Calculated properties

β-phase Si₃N₄(101̄0) with 4.5 nm⁻² NH₂ and 4.5 nm⁻² NH, with 3.0 nm⁻² NH₂ exchanged for Cl, 1.32 nm² cell / r²SCAN+rVV10 (remark: from a provisional projection) / mean Cl-Si ICOHP (added Cl bonded to 1 Si) -7.29 eV / mean Cl-Si bond order ICOBI (added Cl bonded to 1 Si) 0.82
m-ZrO₂, Au_Zr center, net spin 1 μB at charge -4 and 0 μB at charge -5 / HISS (remark: it has rearranged away from the named sites; one charge is never the lowest (negative U); an unsure charge correction; such values missed their lab check) / relaxation energy (charge -4, from the geometry of charge -5) 1.25 eV / Huang Rhys factor (charge -4, from the geometry of charge -5) 59 / effective phonon energy (charge -4, along the -4/-5 configuration coordinate) 18 meV / relaxation energy (charge -5, from the geometry of charge -4) 1.55 eV / Huang Rhys factor (charge -5, from the geometry of charge -4) 61 / effective phonon energy (charge -5, along the -4/-5 configuration coordinate) 22 meV
HCl* → Cl* + H* on mixed Al/Ir-terminated IrAl(110), Cl-precovered at 7.8 per nm², 1.02 nm² cell / harmonic transition-state theory on r²SCAN+rVV10//rev-vdW-DF2 (remark: the same calculation in rev-vdW-DF2 missed its lab check on clean surfaces' barriers; the layer rearranges into a higher form than its reference, and a lower one may exist; the barrier may be too high, as the path starts above the reactants' lowest state) / log10 of the backward rate constant in s⁻¹ (300 °C, per site at unit coverages) 5.2
SiH₃SiH₂* on hfac-precovered Ru(0001) (1.3 hfac/nm²), 1.59 nm² cell, hfac: hexafluoroacetylacetonate / rev-vdW-DF2 (remark: this method missed its lab check on clean surfaces; a bond is so stretched that an adsorbate may be little more than its pieces; an adsorbed state may be short-lived) / formation energy (against SiH4(g) and H2(g)) -4.70 eV
amorphous In-Ga-Zn oxide (In:Ga:Zn = 5:1:6), O atom (neighbours Ga at 1.89 Å (which has 4 O), Zn at 1.96 Å (4 O), In at 2.24 Å (5 O), Zn at 2.27 Å (5 O)), defect-free, quenched sample 6, 1 eV broadening, energy scale calibrated to ZnO's measured peak / LAK with a full core hole on r²SCAN geometries (remark: not checked against measurements; a learned potential made the glass) / peak cross-section of the O K-edge absorption (the only peak) 1.16 Mb
lanthanum-doped ZrO₂ in the polar Pca2_1 phase, La on 6.25% of cation sites with compensating V_O on 1.56% of O sites, (001) film at 0% biaxial strain, one quasi-random Zr30La2O63 cell, uniform polarization reversal with the polar and spacer layers swapping roles / DFT (PBEsol) (remark: not checked against measurements) / switching barrier 30.4 meV per formula unit / energy of the reversed state relative to the start, with the dopants left in place 21.1 meV per formula unit / spontaneous polarization (half the charge switched along c) 38.9 μC/cm²
hydroxylated hexagonal La2O3(0001), with 10.0 OH per nm², surface O atom (bonded to 5 La; 3.2 Å below the adsorbate-free surface's top heavy atom) beside the adsorbed product of the step O-H* + O-Hf(C5H5)(NMe2)2* → (O)2Hf(C5H5)(NMe2)* + HNMe2 (earlier: HfCp(NMe2)3 binds at O-H and loses NMe2 as HNMe2), coverage 0.83 per nm² / r²SCAN+rVV10 (remark: one of several forms of this termination; the surface is metastable, as it has a lower form; the product may have lower forms) / shortest bond length O-La 2.46 Å / longest bond length O-La 3.07 Å
amorphous In-Zn oxide (In:Zn = 1:1), In atom (with a share of the trapped electrons; neighbours O at 2.14, 2.14, 2.22 and 2.52 Å; nearest metal Zn at 2.61 Å; 2.33 Å from the defect) at an O vacancy holding one H (charge -1; as H on metal; the missing O was bonded to 3 In; nearest metals In at 2.1 Å, In at 2.2 Å, In at 2.3 Å, Zn at 3.1 Å and Zn at 3.2 Å) / r2SCAN meta-GGA (remark: not checked against measurements; a learned potential made the glass; it may ionize in a larger cell; metals trap two of the electrons, and in HSE06 such forms are almost never as stable as charge +1; without the cell's charged background, about 0.2 eV higher per unit of positive charge; with the core hole its sign may differ) / initial-state In 1s binding-energy shift (relative to its element's mean in the defect-free film) 0.13 eV / initial-state In 1s binding-energy shift (relative to the same atom without the defect) -0.22 eV
reaction HI* → H* + I* on Mo(110) precovered with 1.7 PhEt per nm², 1.75 nm² cell, PhEt: ethylbenzene / rev-vdW-DF2 (remark: the search may have missed a lower arrangement of the layer; the saddle is mainly another motion than the bond's breaking) / I-H distance in the transition state (breaking bond) 1.90 Å / magnitude of the transition state's imaginary frequency (rigid slab) 44 cm-1 / net Bader charge on the adsorbate in the transition state -0.36 e / zero-point correction to the forward barrier -0.02 eV
substitutional Ru on Al sites at the Al₃Sc(111)/TiN(111) interface (Ti-terminated TiN), one solute atom per 0.87 nm², matched at 1:4 surface cells, rotated by 0°, TiN strained by -3.4% and -3.4% / RPBE (remark: not checked against measurements; an idealized interface, with no sites tried inside the TiN) / segregation energy from a substitutional site in bulk Al3Sc (negative if bound) (most stable site) 0.30 eV
a shorted capacitor of wurtzite Al0.67Sc0.33N (0001) between Mo(110) electrodes, 8 cation planes thick, ordered alloy with zigzag chains of the rarer cation, bcc Mo strained to fit the film, abrupt single-domain model, with 1 N removed and 1 O added for each outermost cation at its top interface, at the bottom electrode / PBEsol on r²SCAN+rVV10 geometries (remark: the same calculation in r2SCAN+rVV10 missed its lab check; includes any change in the interface's bonding) / change in the electron barrier on polarization switching (pointing away from the electrode minus toward it) -0.56 eV
amorphous oxide of Ga and Zn in the atomic ratio 1:1, Zn atom (bonded to 4 O at 1.93 to 2.03 Å), defect-free, quenched sample 6 / r²SCAN with semicore states (remark: such values missed their lab check; a learned potential made the glass) / quadrupole coupling C_Q of ⁶⁷Zn 25.9 MHz